crystal  symmetry  case  method  remark  result
amorphous InGaZnO4 generated with a cooling rate of 270 K/ps  -  O atom (bonded to 1 In, 2 Ga and 1 Zn; 2.88 Å from the defect) at interstitial H (charge -1; as a hydroxyl; nearest metals Ga at 2.2 Å, Ga at 2.3 Å, Ga at 2.6 Å, Zn at 2.7 Å and Ga at 2.8 Å)  LAK on r²SCAN geometries  such values missed their lab check; a learned potential made the glass; metals trap two of the electrons, and in HSE06 such forms are almost never as stable as charge +1; includes a lasting rearrangement of the glass  ¹⁷O quadrupole coupling constant (C_Q) -3.20 MHz
hydroxylated anatase TiO2(001) (4.7 terminal OH per nm²) with adsorbed XeF2  -  coverage 0.78 per nm², reacted: split into Xe (unbound) and 2 × F (on Ti), 2 Xe-F bonds opened  r²SCAN+rVV10  not checked against measurements; the real surface's reconstruction is left out; other products may be lower  reactive chemisorption energy, gas-phase reference (negative = exothermic) -2.02 eV
monoclinic hafnium dioxide  P2_1/c  Al_Hf-F_O complex, charge 0, on the O site with 3 Hf at 2.04 to 2.14 Å, atom: Al with 5 O at 1.84 to 2.02 Å and 1 F at 2.36 Å, part of the defect  PBEsol ΔSCF on r²SCAN geometries  such values missed their lab check, which had only other elements  Al 2p core-level shift with respect to Al_Hf in the -1 charge state 0.31 eV
clean Ru(0001)  -  (cyclopentadienyl)tris(dimethylamido)hafnium adsorbed on a full inhibitor layer of methanethiol (bound by MeSH → CH3S* + ½ H2; 6.3 per nm²), less one molecule per cell,, 1.57 nm² supercell, gas pressure 10 Pa  transition-state theory on rev-vdW-DF2//r²SCAN+rVV10  not checked against measurements; with estimated vibrations  base-10 logarithm of the equilibrium fractional coverage of the intact adsorbate at 250 °C, without reactions -10.3
β-Si3N4 (0001) with surface densities of 6.0 nm⁻² for OH and 6.0 nm⁻² for NH  -  N atom (in C8H25HfN4; bonded to H, 2 C and Hf; donating an H bond to O) of reacted Hf(NMe2)4 (turned into C8H25HfN4 (with H from the slab, on O)), areal coverage of 0.67 per square nanometer  r²SCAN on r²SCAN+rVV10 geometries  the surface is metastable, as it has a lower form; other products may be lower  Bader effective charge of nitrogen in the ground state -1.22 e; net Bader charge of the core-ionized nitrogen atom, core-hole charge included -1.22 e; change in adsorbate Bader electron population from the ground state to the core-hole state (overestimates electron transfer) 0.08
Rh  Fm-3m  Al-C pair (Al on Rh's site and interstitial C), 108-site supercell, 4.27 Å apart, sharing 1 host neighbour, C beside 6 Rh  RPBE on rescaled r²SCAN geometries  not checked against measurements  E_bind (> 0 attractive, < 0 repulsive) 0.040 eV
Si(100)-2×1 surface saturated with H–Si–Si–OH dimers, all oriented the same way within a row  -  N atom (in C12H33HfN4; bonded to 2 C and Hf; accepting an H bond from O; one of 3 alike) of reacted Hf(NEtMe)4 (turned into C12H33HfN4 (with H from the slab, on O)), areal coverage of 0.42 per square nanometer  r²SCAN on r²SCAN+rVV10 geometries  other products may be lower  Bader effective charge of nitrogen in the ground state -1.26 e; net Bader charge of the core-ionized nitrogen atom, core-hole charge included -1.20 e; change in adsorbate Bader electron population from the ground state to the core-hole state (overestimates electron transfer) 0.16; peak-to-peak variation of the initial-state nitrogen 1s shift among like atoms 0.37 eV
(101)-oriented alpha-cristobalite SiO2 with 4.9 Q3 Si-OH surface sites per nm²  -  band of the O-H stretch of weakly hydrogen-bonded OH bonded to Si (the higher in wavenumber of 2 such; one mode per cell) at the reacting site before the step Hf-O-H* + HfCl4 → Hf-O-HfCl3* + HCl (earlier: HfCl4 binds at O-H and loses Cl as HCl, then H2O replaces the grafted group's Cl with OH, releasing HCl (three times)), 1.6 nm² surface cell  rev-vdW-DF2  such values missed their lab check in r2SCAN+rVV10  band position (harmonic approximation) 3607 cm⁻¹
wurtzite ZnO  -  (0001) film at 0% biaxial strain  r²SCAN+rVV10  -  mass density ρ 5.772 g/cm³; effective polar phonon frequency perpendicular to the c axis 405 cm⁻¹; effective polar phonon frequency along the c axis 384 cm⁻¹
corundum (aluminium oxide)  -  C_O-H_i complex, C1-symmetric defect with net charge -1  HSE06 at r²SCAN's lattice  -  C–H bond length at the defect 1.082 Å
W(CO)6 adsorbed on 4H-SiC(0001), with one OH on each top Si atom  -  coverage 1.02 per nm², intact  rev-vdW-DF2//r²SCAN+rVV10  not checked against measurements; an idealized termination  adsorption energy (negative if bound) -0.32 eV
AlN(10-10) passivated with one NH2 group on every outermost Al and one H atom on every outermost N  -  band of the antisymmetric Al-N stretch of NH bonded to three Al (mixed with the skeletal bend at NH bonded to three Al; one mode per cell) at the reacting site after the step N-H* + Hf(NEtMe)4 → N-Hf(NEtMe)3* + HNEtMe, 0.9 nm² surface cell  r²SCAN+rVV10  noisy force constants; the product may have lower forms  Cartesian force constant of the bonded pair projected onto the bond axis 9.6 eV/Å²; weight of the assigned motion in the band 47 %
amorphous indium-gallium oxide (1:1 In:Ga)  -  O atom (bonded to 3 Ga; 3.48 Å from the defect) at an O vacancy holding two H (charge +2; as one H on metal and a hydroxyl; the missing O was bonded to 1 In and 2 Ga; nearest metals In at 2.0 Å, Ga at 2.2 Å, Ga at 2.2 Å, Ga at 3.2 Å and In at 3.3 Å)  r2SCAN meta-GGA  such values missed their lab check; a learned potential made the glass; the structure isn't a minimum in HSE06  ¹⁷O quadrupole coupling constant (C_Q) 5.97 MHz; EFG asymmetry parameter η 0.16
WOBr2* → WBr2* + O* on W(110)  -  -  harmonic transition-state theory on optB88-vdW//rev-vdW-DF2  the same calculation in rev-vdW-DF2 missed its lab check on barriers  log10(kf/s⁻¹) at 200 °C 9.0; log10(kf/s⁻¹) at 300 °C 9.5; log10(kf/s⁻¹) at 400 °C 10.0; 300 °C reverse rate constant per site at unit coverages, log10(k/s⁻¹) 1.6
amorphous indium gallium zinc oxide with an atomic ratio of In:Ga:Zn = 2:1:2  -  Zn atom (bonded to 3 O; to 4 O without the defect; 2.66 Å from the defect) at an O vacancy (charge +2; the missing O was bonded to 1 In and 3 Zn; nearest metals Zn at 1.8 Å, Zn at 2.7 Å, In at 3.1 Å, Zn at 3.5 Å and Ga at 3.6 Å)  r2SCAN meta-GGA  not checked against measurements; a learned potential made the glass; includes a lasting rearrangement of the glass; without the cell's charged background, about 0.2 eV higher per unit of positive charge; with the core hole its sign may differ  initial-state contribution to the Zn 1s binding energy shift from the average over Zn atoms in the defect-free film 0.50 eV; Zn 1s BE shift (initial state only, same atom, defective minus pristine) 0.44 eV
ionization equilibrium C2H7NO ⇌ H⁺ + C2H6NO⁻ (aqueous)  -  ligand, in any protonation state: ethanolamine  ωB97M-V/C-PCM//B3LYP-D4 with no outer waters and a literature proton hydration energy  the same calculation in ωB97M-V/SMD missed its lab check  pKa value at 25 °C 28.1
ZrB2(0001)/w-GaN(0001)/ZrB2(0001) junction in short circuit with Zr termination of both electrodes  -  8 cation planes thick, AlB2-type ZrB2 strained to fit the film, abrupt single-domain model, at the interface that the polarization points toward  r²SCAN+rVV10  not checked against measurements; the film reconstructed here  number of contacts from film N to electrode Zr, normalized by interface area 34.2 per nm²; length of the shortest contact between nitrogen in the film and zirconium in the electrode 2.40 Å; average length of interfacial contacts between N atoms of the film and Zr atoms of the electrode 2.41 Å; number of contacts from film Ga to electrode Zr, normalized by interface area 34.2 per nm²; length of the shortest contact between gallium in the film and zirconium in the electrode 3.13 Å; average length of interfacial contacts between Ga atoms of the film and Zr atoms of the electrode 3.14 Å
an isolated pair of neutral Ca and Rb atoms  -  lowest electronic state found, classical scattering by the repulsive part of the potential, by centre-of-mass energy  scalar-relativistic CCSD(T)  not checked against measurements  elastic momentum-transfer cross section Qm at 100 eV 4.57 Å²; elastic momentum-transfer cross section Qm at 300 eV 2.59 Å²; elastic momentum-transfer cross section Qm at 1000 eV 1.24 Å²
TiN(111) surface with 1 ML of NH at the lattice positions of the next N layer  -  reaction N-H* + RuO4 → N-RuO3(OH)*, surface cell area 0.93 nm²  optB88-vdW//r²SCAN+rVV10  r2SCAN+rVV10 missed its lab check on barriers; a structure isn't fully relaxed  apparent barrier (transition state vs. separated reactants) -1.69 eV